the study of a defect (r2SCAN, against HSE06's band edges) run on BeSnAsP (space group Cc, #9), Sn-site In finished: defect formation energy E_f (EF at midgap, most favorable chemical potentials) = 0.16 eV
the study of a defect (r2SCAN, against HSE06's band edges) run on Cu2O (space group Pn-3m), S on O's site finished: defect formation energy E_f (EF at midgap, most favorable chemical potentials) = 0.99 eV
the study of a defect (r2SCAN, against HSE06's band edges) run on zinc beryllium sulfide ZnBeS2 (space group R3m, #160), S-site Si finished: defect formation energy E_f (EF at midgap, most favorable chemical potentials) = 3.26 eV, ΔHf of the defect at EF = E_VBM + Eg/2 on its energetically preferred site, in its most favorable growth limit = 3.26 eV
the study of a defect (r2SCAN, against HSE06's band edges) run on wurtzite SiC, Si-site Rh finished: defect formation energy E_f (EF at midgap, most favorable chemical potentials) = 5.02 eV
the study of a defect (r2SCAN, against HSE06's band edges, with one trapped carrier's self-interaction removed) run on lutetium titanium oxide Lu2TiO5 (space group Cmcm, #63), interstitial Li finished: defect formation energy E_f (EF at midgap, most favorable chemical potentials) = -1.06 eV, midgap interstitial formation energy E_form relative to the elemental phase = -2.42 eV
the study of a defect (r2SCAN, against HSE06's band edges, with one trapped carrier's self-interaction removed) run on ZnSn2O5 (space group Cmcm), Ga on Sn's site finished: defect formation energy E_f (EF at midgap, most favorable chemical potentials) = 1.20 eV
the study of a defect (r2SCAN, against HSE06's band edges) run on NdIO5 (space group C2/c, #15), O-site Br finished: defect formation energy E_f (EF at midgap, most favorable chemical potentials) = 3.02 eV, ΔHf of the defect at EF = E_VBM + Eg/2 on its energetically preferred site, in its most favorable growth limit = 3.02 eV
the study of a defect (r2SCAN, against HSE06's band edges) run on zinc beryllium sulfide Zn3BeS4 (space group R3m, #160), interstitial Li finished: defect formation energy E_f (EF at midgap, most favorable chemical potentials) = 0.84 eV, midgap interstitial formation energy E_form relative to the elemental phase = -0.44 eV
the study of a defect (r2SCAN, against HSE06's band edges) run on zinc hafnium nitride ZnHfN2 (space group P3m1, #156), interstitial Si finished: defect formation energy E_f (EF at midgap, most favorable chemical potentials) = 4.11 eV, midgap interstitial formation energy E_form relative to the elemental phase = 1.22 eV
the study of a defect (r2SCAN, against HSE06's band edges) run on wurtzite GaN (space group P63mc), interstitial Ni finished: defect formation energy E_f (EF at midgap, most favorable chemical potentials) = 4.96 eV, midgap interstitial formation energy E_form relative to the elemental phase = 4.31 eV
the study of a defect (r2SCAN, against HSE06's band edges, with one trapped carrier's self-interaction removed) run on Sc2O3 (space group R-3c), Mg on Sc's site finished: defect formation energy E_f (EF at midgap, most favorable chemical potentials) = -0.15 eV
the study of a defect (r2SCAN+rVV10, against HSE06's band edges) run on ScRhTe (space group F-43m), interstitial H finished: defect formation energy E_f (EF at midgap, most favorable chemical potentials) = 1.66 eV
the study of a defect (r2SCAN, against HSE06's band edges) run on CoSbS (space group P213), interstitial N finished: defect formation energy E_f (EF at midgap, most favorable chemical potentials) = 3.73 eV, midgap interstitial formation energy E_form relative to the elemental phase = 2.70 eV
the study of a defect (r2SCAN+rVV10, against HSE06's band edges) run on lead tin telluride PbSnTe2 (space group P4/mmm, #123), interstitial Zn finished: defect formation energy E_f (EF at midgap, most favorable chemical potentials) = 1.77 eV, midgap interstitial formation energy E_form relative to the elemental phase = 1.27 eV
the study of a defect (r2SCAN+rVV10, against HSE06's band edges, with one trapped carrier's self-interaction removed) run on antiperovskite K3OI, missing K atom finished: defect formation energy E_f (EF at midgap, most favorable chemical potentials) = 0.62 eV
the study of a defect (r2SCAN+rVV10, against HSE06's band edges) run on Mg2CdSeS2 (space group Cmc21), Au on Mg's site finished: defect formation energy E_f (EF at midgap, most favorable chemical potentials) = 1.05 eV
the study of a defect (r2SCAN, against HSE06's band edges) run on Zn2GeSiP4 (space group I-4), Pb on Si's site finished: defect formation energy E_f (EF at midgap, most favorable chemical potentials) = 1.12 eV, ΔHf of the defect at EF = E_VBM + Eg/2 on its energetically preferred site, in its most favorable growth limit = 1.12 eV
the study of a defect (r2SCAN, against HSE06's band edges) run on LaYO2(O2) (space group Cm, #8), O-site N finished: defect formation energy E_f (EF at midgap, most favorable chemical potentials) = 4.36 eV
the study of a defect (r2SCAN, against HSE06's band edges) run on tungsten oxide WO3 (space group P21/c, #14), interstitial Fe finished: defect formation energy E_f (EF at midgap, most favorable chemical potentials) = -2.50 eV, midgap interstitial formation energy E_form relative to the elemental phase = -3.27 eV
the study of a defect (r2SCAN, against HSE06's band edges) run on strontium tin oxide Sr9Sn3O2 (space group P-3m1, #164), interstitial H finished: defect formation energy E_f (EF at midgap, most favorable chemical potentials) = -0.38 eV
the study of a defect (r2SCAN+rVV10, against HSE06's band edges, with one trapped carrier's self-interaction removed) run on sodium zirconium sulfide Na2ZrS3 (space group C2/m, #12), S-site P finished: defect formation energy E_f (EF at midgap, most favorable chemical potentials) = 1.32 eV
the study of a defect (r2SCAN, against HSE06's band edges, with one trapped carrier's self-interaction removed) run on tetragonal SiS2, Si-site Pt finished: defect formation energy E_f (EF at midgap, most favorable chemical potentials) = 2.45 eV
the study of a defect (r2SCAN+rVV10, against HSE06's band edges) run on ordered CdTe0.875Se0.125 (space group F-43m, #216), interstitial Li finished: defect formation energy E_f (EF at midgap, most favorable chemical potentials) = 0.13 eV, midgap interstitial formation energy E_form relative to the elemental phase = -1.27 eV
the study of a defect (r2SCAN, against HSE06's band edges, with one trapped carrier's self-interaction removed) run on Sr2GeO4 (space group Pna21), interstitial Li finished: defect formation energy E_f (EF at midgap, most favorable chemical potentials) = -0.07 eV, midgap interstitial formation energy E_form relative to the elemental phase = -1.36 eV
the study of a defect (r2SCAN+rVV10, against HSE06's band edges, with one trapped carrier's self-interaction removed) run on ordered Hg0.25Zn0.75Se (space group Pmn21, #31), Se-site As finished: defect formation energy E_f (EF at midgap, most favorable chemical potentials) = 1.12 eV
the study of a defect (r2SCAN, against HSE06's band edges) run on copper mercury aluminum selenide CuHg2AlSe4 (space group I-4, #82), interstitial Cl finished: defect formation energy E_f (EF at midgap, most favorable chemical potentials) = 1.90 eV, midgap interstitial formation energy E_form relative to the elemental phase = 0.35 eV
the study of a defect (r2SCAN, against HSE06's band edges, with one trapped carrier's self-interaction removed) run on thulium sulfide Tm2S3 (space group P21/m, #11), Tm-site Sr finished: defect formation energy E_f (EF at midgap, most favorable chemical potentials) = 0.46 eV
the study of a defect (r2SCAN, against HSE06's band edges, with one trapped carrier's self-interaction removed) run on yttrium bismuth oxide Y3BiO6 (space group R-3, #148), interstitial Ag finished: defect formation energy E_f (EF at midgap, most favorable chemical potentials) = 3.15 eV, midgap interstitial formation energy E_form relative to the elemental phase = 3.15 eV
the study of a defect (r2SCAN, against HSE06's band edges, with one trapped carrier's self-interaction removed) run on zirconium tin oxide ZrSn2O6 (space group P-31m, #162), interstitial Zn finished: defect formation energy E_f (EF at midgap, most favorable chemical potentials) = -0.71 eV, midgap interstitial formation energy E_form relative to the elemental phase = -1.17 eV
the study of a defect (r2SCAN, against HSE06's band edges) run on Bi2O2S (space group Pnnm, #58), interstitial Ag finished: defect formation energy E_f (EF at midgap, most favorable chemical potentials) = 0.99 eV, midgap interstitial formation energy E_form relative to the elemental phase = 0.99 eV
the study of a defect (r2SCAN, against HSE06's band edges) run on GaO (space group Imm2), Ga on O's site finished: defect formation energy E_f (EF at midgap, most favorable chemical potentials) = 2.60 eV
the study of a defect (r2SCAN+rVV10, against HSE06's band edges) run on TeSe (space group P1), interstitial H finished: defect formation energy E_f (EF at midgap, most favorable chemical potentials) = 1.43 eV